Computed values

silicon, Tiᵢ center, charge 0, spin 1, about C3v symmetry, nucleus: Si with 4 Si at 2.33 to 2.44 Å and 1 Ti at 2.43 Å, 2.43 Å from the atom with the most spin by HSE06 (remark: the ground state is unsure; the isotropic part lacks core polarization) → ²⁹Si principal hyperfine coupling constant (smallest in magnitude) 38.2 MHz, middle principal silicon-29 HFC value by magnitude 40.8 MHz, ²⁹Si principal hyperfine coupling constant of largest magnitude 40.8 MHz
3C-silicon carbide, P_Si-Vac_Si pair, 3C polytype, charge 0, spin 3/2, about Cs symmetry, nucleus: Si with 4 C at 1.84 to 1.90 Å, 1.84 Å from the atom with the most spin by HSE06 (remark: the isotropic part lacks core polarization) → ²⁹Si principal hyperfine coupling constant (smallest in magnitude) 9.59 MHz, middle principal silicon-29 HFC value by magnitude 9.97 MHz, ²⁹Si principal hyperfine coupling constant of largest magnitude 10.3 MHz